Simulation summary

When rock-salt InN (biaxial ε∥ = -2.4%, (110) plane) is calculated with PBEsol, the elastic strain energy is 17.26 meV/atom and the mean in-plane normal stress in the tension-positive convention is -9.458 GPa.

We ran LDA on Rb2SnBrI3 [Immm] (on the lattice of Cs2SnBrI3) and found that its computed smallest valence-to-conduction band gap at the same k-point is 0.988 eV.

When AlCuScLi [F-43m] is calculated with MS2, the volume per atom is 15.0 Å³/atom.

When unstrained GaN (P63mc) is measured, the refractive index is 2.33. When alpha-GaN (-1.2% strain applied along the [11-20] axis) is calculated with G0W0+BSE, the refractive index at λ = 589 nm from the Bethe–Salpeter equation is 2.489.

When MoFe2ScN [P4/mmm] is calculated with PBEsol (remark: not the ground state), the DOS near EF (about ±0.2 eV) is 0.924 states/eV per atom, the near-EF spin polarization is -57.63 %, the G_VRH is 71.45 GPa, the isotropic Young's modulus in the Voigt–Reuss–Hill (VRH) scheme is 191.0 GPa, the C11 is 279.3 GPa and the C12 is 145.1 GPa.

We ran PBEsol on ordered NbW0.5Mo4.5 [Immm] and found that its bulk modulus B is 268 GPa.

We ran r²SCAN-L on VHf3C4 [Pmmm] and found that its computed VBM–CBM gap is 0.00 eV.

When Ga4NP2Sb [P3m1] (+2% strain applied along the [1-100] axis) is calculated with r2SCAN, the volume per atom is 20.0 Å³/atom.

We ran PBEsol on AgSO4 [P-1] (biaxial ε∥ = +3%, (010) plane) and found that its DOS near EF (about ±0.4 eV) is 0.310 states/eV per atom, its elastic strain energy is 2.407 meV/atom and its mean in-plane normal stress in the tension-positive convention is 0.879 GPa.

When YSF [Pnma] (biaxial ε∥ = -1%, (001) plane) is calculated with PBEsol, the εs is 11.7.

We ran r2SCAN on W5NbTa2 [Pmm2] and found that its bulk resistivity at room temperature is 44.0 micro-ohm cm.

When AlOsMn [P4/nmm] (+1% strain applied along the [100] axis) is calculated with HSE06, the volume per atom is 12.5 Å³/atom.

When Cs2SeI4 [I4/mmm] (biaxial ε∥ = +2.4%, (001) plane) is calculated with PBEsol, the εs is 7.1.

We ran PET-OMat-S+D3(BJ) (machine-learned potential) on TeBr3 [Cm] and found that its lowest Γ-point phonon frequency excluding acoustic modes (imaginary reported as negative) is 25.28 cm⁻¹.

When Zn6NbZr [P4/mmm] is calculated with r2SCAN, the volume per atom is 15.6 Å³/atom.

When Zr4Si2CN [P-3m1] (biaxial ε∥ = -2.25%, (0001) plane) is calculated with MACE-MPA-0 (machine-learned potential), the lowest Γ-point phonon frequency excluding acoustic modes (imaginary reported as negative) is 81.68 cm⁻¹.